DFT results

We ran r2SCAN on SnPd5P [P4/mmm] and found that its resistivity at 300 K (a) is 22 μΩ cm and its resistivity at 300 K (c) is 18 μΩ cm.
As measured, Fe2B (I4/mcm) has a resistivity of 38 μΩ cm (293 K). We ran PBEsol on CuAl2-type Fe2B and found that its resistivity at 300 K (a) is 24 μΩ cm and its resistivity at 300 K (c) is 10 μΩ cm.
When Al8Cu4Pr [I4/mmm] is calculated with r2SCAN, the resistivity at 300 K (a) is 14 μΩ cm and the resistivity at 300 K (c) is 13 μΩ cm.
In experiments on SnAg3 (Cu3Ti type (oP8), Pmmn), the resistivity is 12.5 μΩ cm. We ran r2SCAN on SnAg3 [I4/mmm] and found that its resistivity at 300 K (a) is 9.7 μΩ cm and its resistivity at 300 K (c) is 12 μΩ cm.
Experimentally, SnAu (P63/mmc) has a resistivity of 11.1 μΩ cm (298 K) and a resistivity of 8 μΩ cm (298 K). When NiAs-type SnAu is calculated with r2SCAN, the resistivity at 300 K (a) is 11 μΩ cm and the resistivity at 300 K (c) is 15 μΩ cm.
When InPtLu [P-62m] is calculated with PBEsol with spin–orbit coupling, the resistivity at 300 K (a) is 69 μΩ cm and the resistivity at 300 K (c) is 26 μΩ cm.
When Au3IrLa2Ge4 [P4mm] is calculated with PBEsol with spin–orbit coupling, the resistivity at 300 K (a) is 26 μΩ cm and the resistivity at 300 K (c) is 54 μΩ cm.
We ran r2SCAN on AuRh2La2 [Cmmm] and found that its resistivity at 300 K (a) is 41 μΩ cm, its resistivity at 300 K (b) is 60 μΩ cm and its resistivity at 300 K (c) is 52 μΩ cm.